Computed values

LDA gives GaTaO4 [Cmmm] a hole conductivity effective mass (directional harmonic mean) of 1.707 m_0, a VRH shear modulus G of 105.7 GPa, a VRH-averaged elastic modulus E of 274.6 GPa, a Poisson's ratio ν_H in the Hill approximation of 0.299 and a longitudinal sound velocity v_l (polycrystalline) of 6.721 km/s.